Simulation summary

hydrogen at the Σ5 [001](310) symmetrical tilt grain boundary in fcc iridium (segregant areal density 1.07 nm^-2) was studied in PBEsol (remark: the same calculation in r2SCAN missed its lab check), where its min. E<sub>seg</sub>, E(most stable segregation site) − E(most stable site in bulk Ir) equals -0.76 eV.